1. Ga dangling bond with two As and one O back-bond near the Al2O3/Ga-terminated GaAs(001) interface, 0.8 Å into the GaAs from interface 1, the upper cation-terminated (001) face of GaAs against Al2O3, total charge 0, reaction: Ga• + H2O → Ga-OH + H: HISS + transition-state theory with a kT/h prefactor (remark: one path at one site in one model; the released atom ends up bonded, not free; an end point may not be fully relaxed; more than one step, with one saddle converged; not checked against measurements) log10 kf (kf in s⁻¹, ZPE-corrected) at 125 °C 2.4, log10 kf (kf in s⁻¹, ZPE-corrected) at 400 °C 6.9
2. InGaZnO4 (R3m) with Si on 25% of the In sites (3.1×10²¹ cm⁻³), crystal with Ga and Zn in separate layers, periodic array of neutral dopants, at the undoped r2SCAN lattice, no spin-orbit coupling: LAK on r²SCAN geometries (remark: the same calculation in HSE06 missed its lab check) calculated electron-induced band gap change in the pristine host (jellium model, equal carrier density) 0.034 eV, increase in the optical gap ΔEg,opt (undoped host, equal electron density in jellium) 2.003 eV, optical mass of the pristine host at the same free-electron density with compensating jellium 0.644 mₑ, unscreened plasma energy Ep of the undoped host with an equal conduction-electron density on a uniform positive background 2.56 eV
3. hydrolytic Si–N scission mediated by aqueous H2SO4 in a Si(NH2)2(OH)-NHSiH3 cluster representing silicon nitride, 3 further explicit waters, etchant at 1 mol/L, its parts already together, associative path: ωB97M-V/C-PCM//B3LYP-D4 (remark: this method missed its lab check; the change with temperature is unreliable; probably overstates the barrier, as another protonated group would leave first; ωB97M-V's Si-N barriers are far below those from measured etch rates) log10 of the reaction rate per bond in 1/s from the Eyring equation at 80 °C with the preassociated etchant complex at 1 M 5.9, log10 of the reaction rate per bond in 1/s from the Eyring equation at 160 °C with the preassociated etchant complex at 1 M 7.0
4. hydroxylated monoclinic HfO2(-111), with 2.3 terminal OH and 2.3 bridging OH per nm², band of the torsion of OH bonded to Hf (mixed with the motion of the slab's own bonds; one mode per cell) at the reacting site before the step O-H* + Hf(OMe)4 → O-Hf(OMe)3* + MeOH, 1.3 nm² cell: r²SCAN+rVV10 (remark: not checked against measurements; less sure, as it couples to atoms that were held) out-of-plane IR intensity per cell 21 km/mol
5. NH3 adsorbed on hydroxylated wurtzite ZnO(0001), with 5.6 bridging OH per nm², coverage 0.92 per nm², intact: ωB97M-V//r²SCAN+rVV10 (remark: not checked against measurements; the slab has an unscreened polarization field; a bond of the surface opens) adsorbate binding energy Eb (more negative = stronger binding) -1.00 eV
6. tetragonal W2N (I41/amd, #141), random vacancies on the N sublattice, 6.2 per 100 lattice sites, or 19% of the N sites: PBEsol typical spacing from one nitrogen atom to the closest other nitrogen atom 2.82 Å, typical nearest-neighbor distance from N to W 2.10 Å, typical spacing from one tungsten atom to the closest other tungsten atom 2.71 Å
7. H/Si(001)-(2×1), H-covered everywhere but the reaction site, reaction Si2H6(g) → SiH3* + SiH3* (dissociative adsorption; SiH3 goes to the P atom and SiH3 to the Si atom) at the two atoms of one dimer (bare Si and bare P), 2.36 nm² cell: HSE06-D3(BJ)//r²SCAN+rVV10 (remark: r2SCAN+rVV10 missed its lab check on barriers; its electronic state is in doubt) Ea,rev 1.12 eV
8. CH3N(a) → CH2N(a) + H(a) on the Ru(10-11) facet: rev-vdW-DF2 (remark: this method missed its lab check) activation barrier relative to the adsorbed reactant 0.72 eV